Computed values

When lithium zinc phosphide (LiZnP) (#129) is calculated with PET-OMat-S (machine-learned potential), the formation energy is -0.47 eV atom⁻¹. We ran LDA on gallium aluminum phosphide (GaAl$_{3}$P$_{4}$) (#156) and found that its volume is 19.9 Å^3/atom. We ran HSE06 on GaAl2As3 (I-4m2) (+1.2% biaxial strain in the (110) plane) and found that its calculated smallest direct gap is 2.052 eV. We ran PET-OMat-S (machine-learned potential) on the Cu-Zn-Al compound Cu$_{3}$Zn$_{2}$Al (#65) and found that its formation energy is -0.14 eV atom⁻¹. When BaRaCaSO$_{6}$ (#216) is calculated with vdW-DF2, the volume is 14.4 Å^3/atom. We ran r²SCAN+D3(BJ) on titanium niobium nitride (TiNbN) (#129) and found that its volume is 12.6 Å^3/atom. We ran rVV10 on GaSeI (#12) and found that its lowest ω$_{opt}$(Γ) (< 0 if imaginary) is 30.90 cm-1. When cesium silver chloride (Cs$_{2}$AgCl$_{7}$) (#139) is calculated with r²SCAN+D4 (remark: doubtful), the orientationally averaged electronic relative permittivity ε$_{r}$,∞ is 5.026 and the direction-averaged n(0) is 2.242. When indium nickel bismuth antimonide (In$_{2}$Ni$_{2}$BiSb) (#115) is calculated with PBEsol, the average DOS within approximately ±0.4 eV of the Fermi level is 0.442 states/eV per atom, the max. Γ phonon freq. (computed cell) is 178.2 cm-1 and the excess enthalpy over a mechanical mixture of F$\bar{4}$3m InNiSb and F$\bar{4}$3m InNiBi is 0.851 meV/atom. We ran HSE06 on Mg3BN3 (P4/mmm) (remark: doubtful) and found that its harmonic mean of the directional hole effective masses is 0.975 mₑ. We ran r²SCAN+D3(BJ) on GeInSbSe (#156) and found that its crystallographic density D$_{x}$ is 5.437 g/cm³, its ⟨d$_{NN}$⟩ is 2.631 Å, its lattice parameter a is 4.075 Å, its c-axis lattice parameter is 8.243 Å and its average nearest-neighbor distance at the 4-coordinate In site is 2.642 Å. We ran optB88-vdW on palladium tin selenide (Pd$_{5}$SnSe$_{2}$) (#139) (+1.5% biaxial strain in the (001) plane) and found that its average DOS within approximately ±0.2 eV of the Fermi level is 0.480 states/eV per atom. When γ′-TaCo$_{3}$ (+1.5% biaxial strain in the (001) plane) is calculated with PET-MAD-S 1.6 (machine-learned potential), the lowest ω$_{opt}$(Γ) (< 0 if imaginary) is 168.3 cm-1. We ran rVV10 on the Sr-Au compound Sr$_{2}$Au (#164) and found that its average DOS within approximately ±0.4 eV of the Fermi level is 0.768 states/eV per atom. When Ga$_{3}$AlP$_{2}$Sb$_{2}$ (#156) (+2% uniaxial strain along [11-20], other dimensions held) is calculated with PBEsol, the average DOS within approximately ±0.2 eV of the Fermi level is 0.053 states/eV per atom, the E$_{strained}$ − E$_{unstrained}$ is 3.230 meV/atom and the uniaxial normal stress (compression negative) is 2.089 GPa. When O1-NiO2 (P-3m1) (+4.5% shear strain between [11-20] and [0001]) is calculated with LDA (VWN), the calculated smallest direct gap is 1.150 eV.